DFT results

otherwise H-covered Ge(110), reaction BCl3(g) → BCl2* + Cl* (dissociative adsorption) at two bonded surface atoms (bare Ge and bare Ge), 1.36 nm² cell by r2SCAN+rVV10 => B-Ge distance at the transition state (a bond that the reaction forms) 2.97 Å, Cl-Ge distance at the transition state (a bond that the reaction forms) 4.09 Å, B-Cl distance at the transition state (a bond that the reaction breaks) 1.76 Å, lower bound on the transition state's imaginary frequency 43 cm-1